DFT results

Within r2SCAN with HSE06 band edges, an In-on-Zn substitution (InZn) in 4H-ZnS (site 2a: 0 0 0) (remark: further charges may be stable) is found to have an unpaired electron count at charge +1 of 0.00 and an unpaired electron count at charge 0 of 1.